NiHfTeO6 (P-31c) | r²SCAN+U and HSE06 | highest polar longitudinal frequency 725 cm-1
CuRhO2 (P63/mmc), electrons | r²SCAN + SOC (remark: The undoped crystal's own electrons and holes change the coefficient by 10 μV/K or more up to 10¹⁸ per cm³ at 900 K, and the second set's often at heavier doping and lower temperature too. Those values hang on the gap, and on giving electrons and holes the same relaxation time. r2SCAN usually makes a gap too narrow. HSE06 gives these bands a gap of 2.25 eV) | Seebeck coefficient at 600 K (doping 1e+18 per cm³) -678 μV/K | Seebeck coefficient at 600 K (doping 1e+19 per cm³) -480 μV/K | Seebeck coefficient at 600 K (doping 1e+20 per cm³) -285 μV/K | Seebeck coefficient at 600 K (doping 1e+21 per cm³) -120 μV/K
Ni3Rb2S4 (#69) | r2SCAN | vibrational free energy (50 K) 37 meV/atom | vibrational free energy (100 K) 32 meV/atom | vibrational free energy (200 K) 14 meV/atom | vibrational free energy (298 K) -14 meV/atom | vibrational free energy (600 K) -144 meV/atom | vibrational free energy (1000 K) -373 meV/atom
Li2CsCl3 (#60), holes | r²SCAN + SOC | Seebeck coefficient at 300 K (doping 1e+18 per cm³) 685 μV/K | Seebeck coefficient at 300 K (doping 1e+19 per cm³) 486 μV/K | Seebeck coefficient at 300 K (doping 1e+20 per cm³) 290 μV/K | Seebeck coefficient at 300 K (doping 1e+21 per cm³) 118 μV/K